Calculated properties

Q: What does r2SCAN meta-GGA give for the (110) surface of Gd3Al5O12 in Ia-3d?
A: The surface energy is 2.09 J/m2.

Task: estimate the r2SCAN+rVV10 result for the (11-22) surface of AuCs2 in P6_3/mmc (remark: perhaps lowered by a distortion).
Answer: surface energy 0.04 J/m2

Task: estimate the r2SCAN meta-GGA result for the (110) surface of Ga2CuIr in Cmme.
Answer: surface energy 1.29 J/m2

Task: estimate the r2SCAN+U+rVV10 result for the (100) surface of Fe2O3 in C2/m.
Answer: surface energy 0.80 J/m2
In experiments on Fe2O3 (haematite, R-3c), the mean surface energy is 1.357 J/m² (surface free energy in vacuo).

Q: What does r2SCAN+rVV10 give for the (001) surface of Bi4Y2O8Te in I4/mmm?
A: The surface energy is 0.43 J/m2.

Task: estimate the r2SCAN meta-GGA result for the (001) surface of LiCu3 in I4/mmm.
Answer: surface energy 1.36 J/m2

Task: estimate the r2SCAN+rVV10 result for the (201) surface of BeZn2HgTe4 in P-42m.
Answer: surface energy 0.46 J/m2

Task: estimate the r2SCAN meta-GGA result for the (110) surface of Al2TeO6 in Pbcn.
Answer: surface energy 1.74 J/m2

Task: estimate the r2SCAN+rVV10 result for the (10-10) surface of B14As3P11 in P3m1.
Answer: surface energy 1.67 J/m2

Q: What does r2SCAN+U+rVV10 give for the (401) surface of Cu2O in C2/m (remark: may be polar)?
A: The surface energy is 1.20 J/m2.

Task: estimate the r2SCAN meta-GGA result for the (100) surface of Hf3TiC4 in Pm-3m.
Answer: surface energy 1.80 J/m2

Q: What does r2SCAN meta-GGA give for the (331) surface of FeTaGe in F-43m?
A: The surface energy is 2.27 J/m2.

Q: What does r2SCAN+U give for the (001) surface of V4NiMg3P16O48 in P2 (remark: may be polar)?
A: The surface energy is 0.93 J/m2.

Q: What does r2SCAN meta-GGA give for the (112) surface of InZr3 in I4/mmm?
A: The surface energy is 1.56 J/m2.

Q: What does r2SCAN meta-GGA give for the (130) surface of Zr3As in Cmcm?
A: The surface energy is 1.68 J/m2.

Q: What does r2SCAN meta-GGA give for the (110) surface of PtZn6O8 in Fm-3m?
A: The surface energy is 1.24 J/m2.